DFT results

Q: What does r2SCAN meta-GGA give for TaYBa2O6 [C2/m, No. 12]?
A: The principal EFG component V_zz at the Ba site is -1.83 ×10²¹ V/m², the quadrupole asymmetry parameter for barium is 0.57, the Ba quadrupolar coupling constant C_Q (absolute value) is 10.4 MHz, the highest nuclear quadrupole resonance frequency of barium is 5.49 MHz, the principal EFG component V_zz at the Y site is 0.46 ×10²¹ V/m² and the quadrupole asymmetry parameter for yttrium is 0.98.

Q: What does r2SCAN+U give for RhNiCsF6 [P312, No. 149]?
A: The effective mass of electrons in the (001) plane is 14 m0 and the electron effective mass along c is 40 m0.

As measured, Fe2NiO4 (Fd-3m) has an ordered moment of 4.73 μB (for Fe, octahedral site, neutron diffraction) and an ordered moment of 2.22 μB (for Ni, octahedral site, neutron diffraction).
Q: What does HSE06 hybrid DFT give for inverse spinel Fe2NiO4 [Imma, No. 74]?
A: The max abs(m) in Fe atomic spheres is 4.01 Bohr magnetons and the max abs(m) in Ni atomic spheres is 1.67 Bohr magnetons.

Experiment gives TiMgO3 (rhombohedral, R-3) a density of 3.84 g/cm³.
Q: What does r2SCAN meta-GGA give for orthorhombic perovskite TiMgO3 [Pnma, No. 62]?
A: The distance to the convex hull is 81 meV/atom, the E_coh per atom is 6.14 eV/atom and the calculated density is 4.06 g/cm³.

Q: What does r2SCAN meta-GGA give for EuKRb2F6 [P2_1/c, No. 14]?
A: The distance between the nearest europium and fluorine atoms is 2.23 Å, the distance between the nearest potassium and fluorine atoms is 2.60 Å and the distance between the nearest rubidium and fluorine atoms is 2.80 Å.

Task: estimate the r2SCAN meta-GGA result for Ir2RhMgB [P4/mmm, No. 123].
Answer: R(450 nm) 55 %, R(550 nm) 56 %, R(633 nm) 53 % and R(650 nm) 53 %

Task: estimate the r2SCAN meta-GGA result for Ag5Ba2Ge3 [P-4m2, No. 115].
Answer: calculated density 7.14 g/cm³

Q: What does r2SCAN+rVV10 give for AgYSrSe3 [P2_1/m, No. 11]?
A: The principal EFG component V_zz at the Y site is -1.94 ×10²¹ V/m² and the quadrupole asymmetry parameter for yttrium is 0.84.